compound, symmetry, method, result
AlMgSe2Br, P3m1, HSE06, theoretical direct band gap 2.73 eV
TaLiF6, Fm-3m, HSE06, theoretical direct band gap 8.55 eV; ρ 4.09 g/cm^3; energy relative to competing phases -87 meV atom⁻¹